When a two-dimensional structure of ReSeTe in P1̄ (1 layer) is calculated with rVV10, the energy of cleavage is 0.4 J m⁻².
We ran hybrid DFT (HSE06) on Mo substituting for Nb in NbVO5 in Pmn21 (12.5% Mo) and found that its theoretical max. energy gap near EF is 2.327 eV, its theoretical energy gap between occupied and unoccupied states is 2.327 eV and its total spin moment per cell is 1 μB.
We ran EAM (force field) on CoNiCu6 in R3m and found that its shear modulus (VRH average) is 55.91 GPa, its Hill Young's modulus EH is 147.9 GPa, its elastic constant C11 is 241.4 GPa, its elastic constant C12 is 102.9 GPa, its elastic constant C13 is 80.36 GPa and its elastic constant C33 is 244.4 GPa.
When a neutral H interstitial (Hᵢ) in barium aluminum tin oxide Ba₃AlSn₂O₉ in P3̄m1 (30-atom cell) is calculated with DFT (r2SCAN), the greatest distance moved by any host atom is 0.220 angstrom.
We ran PET-OMat-S (machine-learned potential) on neutral antisite Ni on the Sn sublattice (Ni_Sn) in UNi₄Sn intermetallic in F4̄3m (24-atom cell, from the pure elements) and found that its energy of formation is -0.8 eV.
When the (112̄0) surface of IrCo₃Ni₂ intermetallic in P3m1 (3.8 Å film) is calculated with DFT (PBEsol), the net spin moment is 1.3 μB/atom.
When the palladium vanadium sulfide Pd₃V₂S₈ in P3̄m1 is calculated with sX-LDA, the theoretical band gap is 1.8 eV.
We ran DFT (r2SCAN) on the (010) surface of zirconium tantalum silicide Zr₂Ta₃Si₄ in P2₁/c (13.6 Å film) and found that its DOS within ~0.2 eV of EF is 0.439 states/eV per atom.
When a neutral Co vacancy in MoCoNi2 in I4/mmm (36-atom cell, from the pure elements) is calculated with r2SCAN+rVV10 (remark: doubtful: it includes the strain energy of another functional's geometry), the energy of formation is 1.2 eV.
We ran HSE12s on Bi substituting for Sb (site 1 of 2) in MnCoSb in Fm-3m (1 in 8) and found that its DOS within ~0.4 eV of EF is 0.391 states/eV per atom, its spin polarisation in the vicinity of the Fermi level is -35.59 %, its total spin moment per cell is 49.03 μB and its largest on-site spin moment is 4.669 μB.
We ran DFT-LDA on V₅Au intermetallic in Cmmm and found that its DOS within ~0.4 eV of EF is 1.053 states/eV per atom.
We ran HSEsol on a (100)-oriented Cs₄TeHI surface in I4mm (8.5 Å film) and found that its electron affinity (EA) is 1.6 eV.
We ran DFT-LDA on Al replacing Zn (Al_Zn) in strontium magnesium zinc fluoride SrMgZn₂F₈ in Cmmm (1 in 8) (remark: doubtful: it includes the strain energy of another functional's geometry) and found that its substitution energy is -2.4 eV.
When neutral antisite Mo on the Te sublattice (Mo_Te) (site 1 of 4) in titanium molybdenum telluride TiMo₃Te₈ in Cm (24-atom cell, from the pure elements) is calculated with DFT-LDA (remark: doubtful: it includes the strain energy of another functional's geometry), the energy of formation is 3.9 eV.
When ordered Mg₀.₇₅Hg₀.₂₅Te₀.₇₅Se₀.₂₅ in R3m is calculated with PET-OMat-S (machine-learned potential), the bulk elastic modulus is 35 GPa.
When Zr₅ScSn₂ intermetallic in I4/mmm is calculated with DFT (PBEsol), the V/N is 21 Å³/atom.